* the gas-phase reaction C6H6 → cyclo[CCHCHCHCHCH] + H: a collision-limit estimate on r2SCAN-D4//PBE0-D3(BJ) with Lindemann falloff (remark: not checked against measurements) log₁₀ kub (s⁻¹), upper bound at T = 300 °C and p(N2) = 100 Pa -23.1